At the rev-vdW-DF2 level, OH on RuAl(100) with Al termination and an O precoverage of 20.5 per nm² (1.07 nm² of surface per periodic cell) (remark: the surface itself rearranges; the layer rearranges into a higher form than its reference, and a lower one may exist; an adsorbed state may be short-lived; the layer has a lower arrangement that the search missed; may include a further rebuilding of the surface) shows an adsorbate net charge from Bader charge analysis of -0.90 e, an adsorption-induced work function change of 0.04 eV and a highest harmonic vibrational frequency of the adsorbate of 2045 cm⁻¹. At the HSE06 ΔSCF on r²SCAN+rVV10 geometries level, a C atom (bonded to H and 2 C; one of 3 alike) of intact adsorbed pyridine on clean monoclinic HfO₂(001) surface (coverage = 0.95/nm2) (remark: not checked against measurements; the surface is metastable, as it has a lower form; a bond of the surface opens) shows a core-level C 1s binding-energy shift (relative to C bonded to H and 2 C in gaseous pyridine, 1.39 and 1.39 Å from its heavy neighbours) of 0.46 eV. According to r²SCAN-D4//ωB97X-D3(BJ), gaseous AsH2I (name: iodoarsine) (remark: not checked against measurements; probably a little low, as the bonds to iodine come out too short) has a VEA of 0.38 eV and a VDE of the anion of 2.25 eV. At the RPBE level, aluminum diffusing through bulk copper (remark: the same calculation in r2SCAN missed its lab check) shows a substitutional aluminum energy relative to the most stable aluminum state there of 0.00 eV and an energy difference between the substitutional Al–vacancy pair on Cu sites and the most stable state of Al there of 0.98 eV. At the optB88-vdW//rev-vdW-DF2 level, SiH₂I surface species on a TaSi₂(101̄2) slab with silicon termination (remark: the same calculation in rev-vdW-DF2 missed its lab check) shows an energy of formation from SiH₄(g), HI(g) and H₂(g) of -1.74 eV. At the RPBE level, a C interstitial (Cᵢ) in Zr₂Si [I4/mcm] (remark: not checked against measurements) shows a formation energy above that of the most favorable C site, at the Zr-rich extreme where the formation energy of a native defect falls to zero of 1.35 eV, a formation energy above that of the most favorable C site, at the Si-rich extreme where the formation energy of a native defect falls to zero of 0.00 eV and a relative formation energy of C (most stable site = 0) at chemical potentials midway between the two limits of 0.00 eV. At the B2GP-PLYP-D3(BJ)//ωB97X-D3(BJ) level, the gas-phase dissociation MoOS2 → MoS2 + O (remark: not checked against measurements; spin-contaminated) shows a bond strength (BDE, 0 K) of 6.26 eV. At the DFT (PBEsol) level, the (210) surface of Ta [Im-3m] (unreconstructed, vicinal to (110)) (remark: not checked against measurements) shows a work function Φ of 4.18 eV. Measurements on Ta (bcc (A2), Im-3m) find a work function of 4.3 eV (photoemission).